First-principles data

- beta-Ge$_{3}$N$_{4}$ (space group P6$_{3}$/m), neutral V$_{\mathrm{N}}$ (site 1 of 2), in the germanium-rich limit, using a cell of 28 atoms: DFT (PBEsol) defect formation energy 2.6 eV
- AlAs, neutral V$_{\mathrm{As}}$, in the arsenic-rich limit, using a cell of 54 atoms: DFT-LDA defect formation energy 4.0 eV